DFT results

Ta3W3Li4 (space group Amm2) | hybrid DFT (HSE06) (remark: doubtful: the cell and its end members may not have kept one structure) | Ta₃Li₂–W₃Li₂ mixing energy (I4/mmm endmembers as reference): 48.56 meV/atom